At the ωB97M-V//ωB97X-D3(BJ) level, the gas-phase dissociative electron attachment e⁻ + W(tBu)Cl5 → WCl5⁻ + tBu (remark: not checked against measurements; far from the other functionals) shows a thermochemical threshold energy at 0 K of -3.12 eV.

At the B2GP-PLYP-D3(BJ)//ωB97X-D3(BJ) level, gaseous In(NMe3) (name: (trimethylamine)indium) (remark: not checked against measurements) shows a vertical ionization energy of 4.69 eV and an adiabatic ionization energy of 4.65 eV.

According to r²SCAN+rVV10, the band of the scissor of OH2 bonded to Ga (the lower in wavenumber of 2 such; 2 modes per cell) on (3 OH + H2O)/GaN(0001) with one adsorbate atop every surface Ga (simulation cell of 1.0 nm²) (remark: the slab has an unscreened polarization field) has a harmonic wavenumber (intensity-weighted mean) of 1540 cm-1 and a harmonic wavenumber with D in place of H of 1119 cm-1.

At the DFT-r2SCAN level, an O atom (of a hydroxyl; neighbours Zn at 1.93 Å (which has 4 O), In at 2.08 Å (6 O); H at 0.986 Å; 0.99 Å from the defect) at interstitial H (charge +1; as a hydroxyl; nearest metals Zn at 2.5 Å, In at 2.6 Å, Ga at 3.0 Å, In at 3.0 Å and In at 3.2 Å) in InGaZnO4 (amorphous) (remark: not checked against measurements; a learned potential made the glass; includes a lasting rearrangement of the glass; without the cell's charged background, about 0.2 eV higher per unit of positive charge; with the core hole its sign may differ) shows an initial-state O 1s binding-energy shift (relative to its element's mean in the defect-free film) of 0.14 eV and an initial-state O 1s binding-energy shift (relative to the same atom without the defect) of 0.55 eV.

According to LC-ωPBE-D3(BJ)/SMD//B3LYP-D4, the aqueous cleavage of the Si-N bond of Si(OH)2-NH in the ring Si(OH)2NH(SiH2NH)3 (a cluster model of silicon nitride) by OH⁻ (3 further explicit waters, etchant at 1 mol/L, associative path) (remark: this method missed its lab check) has a Gibbs energy of the reactant complex relative to the separated reactants (25 °C) of -4.8 kJ/mol, a Gibbs energy of the first transition state relative to the separated reactants (Si-O forms and H transfer, 25 °C) of 51.6 kJ/mol, a Gibbs energy of the first intermediate relative to the separated reactants (adduct, 25 °C) of 10.2 kJ/mol, a Gibbs energy of the second intermediate relative to the separated reactants (adduct, 25 °C) of 61.4 kJ/mol and a Gibbs energy of the product complex relative to the separated reactants (25 °C) of -22.0 kJ/mol.

According to DFT-HSE06, the In_Sn defect in α-SnO (chemical potentials referenced to the elemental phases) (remark: an unsure finite-size correction; not checked against measurements) has a formation energy with Fermi level in mid gap of 0.17 eV, a most stable charge with Fermi level in mid gap of -1 e and a formation energy with Fermi level at valence band top (charge -1) of 0.34 eV.

According to B2GP-PLYP-D3(BJ)//ωB97X-D3(BJ), gaseous MoMeCl3 (name: trichloro(methyl)molybdenum) (remark: the singlet is spin-contaminated, so the true gap is probably about twice this) has an electronic energy of the singlet relative to the triplet of 0.38 eV.

At the harmonic transition-state theory on RPBE//rev-vdW-DF2 level, breakdown of SiClCH3 already adsorbed on Co/Si-terminated CoSi(100) into CH3* and SiCl* shows a log10 of the forward rate constant in s⁻¹ (200 °C) of 2.3, a log10 of the forward rate constant in s⁻¹ (300 °C) of 4.2, a log10 of the forward rate constant in s⁻¹ (400 °C) of 5.5 and a log10 of the backward rate constant in s⁻¹ (300 °C, per site at unit coverages) of 7.6.

According to transition-state theory on rev-vdW-DF2//r²SCAN+rVV10, the reaction [C2H3O2]* + Ru(EtCp)2 → EtCp* + [C2H3O2]Ru(EtCp)* (Ru(EtCp)2 = bis(ethylcyclopentadienyl)ruthenium) at a full inhibitor layer of acetic acid (bound by AcOH + OH* → C2H3O2* + H2O; 5.7 per nm²), less one molecule per cell, on wurtzite CoO(0001) with 5.7 bridging OH per nm² (a model of cobalt's native oxide) (1.40 nm² cell, gas at 10 Pa) (remark: not checked against measurements; from a constrained structure, not a true saddle; the final products' energy is unknown; this method nearly closes the oxide's gap; with estimated vibrations) has a log10 of the net rate per site in s⁻¹, ignoring competing reactions (150 °C) of -51.1, a log10 of the net rate per site in s⁻¹, ignoring competing reactions (250 °C) of -41.6 and a log10 of the net rate per site in s⁻¹, ignoring competing reactions (350 °C) of -35.2.

According to r²SCAN+rVV10, 6-atom gold cluster on the (110) surface of molybdenum (most stable flat-lying geometry) has a shortest Au-Au distance within the cluster of 2.87 Å, a shortest distance to a surface Mo atom of 2.67 Å, a net Bader charge on the cluster of -2.87 e, a net Hirshfeld spin moment on the cluster of 0.0 μB and an adhesion energy against the free cluster frozen in this shape (positive if bound) of 15.80 eV.

At the DFT (LDA) level, Hf-doped rutile TiO2 (3 Hf replacing Ti in 8 formula units) (one quasi-random cell, stress-free, space group Imm2) (remark: not checked against measurements) shows a theoretical band gap of 2.3 eV.

At the DFT-r2SCAN level, a Si dangling bond (backed by two O and one Si) with P in place of the Si near the interface of SiO2 on Si(110) (1.4 Å into the a-SiO2 from interface 1) (remark: one site in one model; not checked against measurements) shows a passivation reaction energy (negative if exothermic) exchanging atoms with black P and Si (Fermi level at mid-gap of Si) of 0.64 eV.

At the HSE06 at r²SCAN's lattice level, P on Si's site next to Zr on Si's site in alpha-quartz SiO2 (P3221) (charge +1, C1 symmetry, atom: the defect's P, with 4 O as neighbours) shows a single-atom (Einstein) wavenumber (stiffest axis, with all other atoms held) of 805 cm-1.

According to scalar-relativistic PBE0, a neutral Ti atom interacting with a neutral Mo atom in vacuum (zero of energy at infinitely separated atoms, lowest electronic state obtained) (remark: not checked against measurements) has an interaction energy (2 Å apart) of -1.703 eV.

At the a mean-field microkinetic model on RPBE//rev-vdW-DF2 (worse than guessing on published processes) level, the Sc(Me-amd)3/Al(CH3)3 thermal ALD process for Al3Sc on Al/Sc-terminated Al3Sc(111) (doses: 10 Pa for 2 s then 100 Pa for 10 s, with 5 s purges, Me-amd: N,N'-dimethylacetamidinate) (remark: this model missed its lab check; the precursor already loosens a ligand as it lands; the model has no sink for the precursor's carbon, so any that stays limits growth; no growth of Al3Sc, with solid C favoured; that may be false, as this functional puts deposition too far uphill; not yet steady) shows a net Al growth per cycle (200 °C) of 0.00 atoms/nm² and a net Sc growth per cycle (200 °C) of 0.00 atoms/nm².

According to ωB97X-D3(BJ), gaseous MoCl5(SMe)⁻ (doublet, anion of: pentachloro(methanethiolato)molybdenum) has a Hirshfeld charge on the Mo atom of 0.57 e, a least positive Hirshfeld charge on one Cl atom of -0.34 e, a most positive Hirshfeld charge on one Cl atom of -0.27 e, a Hirshfeld charge on the methanethiolato ligand of -0.14 e, a Hirshfeld spin population on the Mo atom of 0.93 and a lowest Hirshfeld spin population on one Cl atom of 0.02.

At the transition-state theory on rev-vdW-DF2//r²SCAN+rVV10 (no better than guessing on published processes) level, the initial uptake of Mo(CO)6 with no inhibitor on bare W(110) vs. amorphous Si3N4 (4.3 nm⁻² NH2, 4.3 nm⁻² NH) (precursor pressure of 10 Pa) (remark: this method missed its lab check on sticking probabilities; first steps on ideal surfaces, not a film's selectivity; one patch of a glass that a learned potential made; the slab has a lower form; this approach missed its lab check on selectivity; uptake on W(110) may be too high) shows a log10 of the uptake rate on W(110) over that on Si3N4 (150 °C) of 13.2, a log10 of the uptake rate on W(110) over that on Si3N4 (250 °C) of 11.5 and a log10 of the uptake rate on W(110) over that on Si3N4 (350 °C) of 10.3.

According to HISS, S on Si's site in zinc-blende SiGe (F-43m) (an ordered alloy, net spin 0 μB at charge +2 and 1 μB at charge +1) has a mass-weighted displacement ΔQ between the charge states (+2/+1) of 0.60 amu^½ Å and a largest displacement of an atom between the charge states (+2/+1) of 0.02 Å.

At the rev-vdW-DF2 level, an individual W adatom on the (2×1) reconstruction of Si(100) with all dimer atoms singly Cl-terminated (remark: the same calculation in r2SCAN+rVV10 missed its lab check on barriers; the adatom is metastable, as it's lower once it enters or rearranges the surface; it may sink or react before it hops; it lies within the top layers, so is no ordinary adatom) shows a hopping diffusion barrier in the easiest direction of 1.195 eV.

At the r²SCAN-D4//PBE0-D3(BJ) level, the gas-phase reaction CH3N(CH3)CH2C(CH3)O → CH3C(CH2)O + N(CH3)2 (remark: not checked against measurements) shows a reaction enthalpy at 298 K of 259.7 kJ/mol.

At the ωB97X-D3(BJ) level, gaseous CoCl3 (name: cobalt trichloride) shows a harmonic wavenumber (mode 1 of 6 in ascending order) of 109 cm-1, a harmonic wavenumber (mode 2 of 6 in ascending order) of 110 cm-1, a harmonic wavenumber (mode 3 of 6 in ascending order) of 110 cm-1, a harmonic wavenumber (mode 4 of 6 in ascending order) of 377 cm-1, a harmonic wavenumber (mode 5 of 6 in ascending order) of 476 cm-1 and a harmonic wavenumber (mode 6 of 6 in ascending order) of 476 cm-1.

At the scalar-relativistic PBE0 level, an isolated pair of neutral Se and Ba atoms (lowest electronic state found, classical scattering by the repulsive part of the potential, by centre-of-mass energy) (remark: not checked against measurements) shows a momentum-transfer cross section (at 100 eV) of 5.46 Å², a momentum-transfer cross section (at 300 eV) of 3.34 Å², a momentum-transfer cross section (at 1000 eV) of 1.80 Å² and a momentum-transfer cross section (at 3000 eV) of 0.941 Å².

According to r²SCAN+rVV10, the reaction Zr-O + H2O → Zr-OH + H-O of one molecule with one Zr-O bond in amorphous phase of Zr2Al2O7 (FS of the reaction at a single 2.18 Å bond chosen for low E_TS, 6 O around the attacked Zr and 3 Zr around the leaving O, its other bonds at 104° and 133° to this one) (remark: a learned potential made the glass; other bonds change too; the attacked bond doesn't fully break) has a distance from the attacked Zr to the leaving O of 2.20 Å, a distance from the attacked Zr to the molecule's O of 2.30 Å, a distance from the molecule's O to the transferred H of 3.54 Å and a distance from the leaving O to the transferred H of 0.99 Å.

According to DFT-r2SCAN, the W_Zr defect in ZrO2 (Pca2_1) (remark: the spin is unsure) has a local moment on the W atom (charge +1, in its PAW sphere) of 0.83 μB, a local moment on the W atom (charge 0, in its PAW sphere) of 1.65 μB, a local moment on the W atom (charge -1, in its PAW sphere) of 2.35 μB and a local moment on the W atom (charge -3, in its PAW sphere) of 0.88 μB.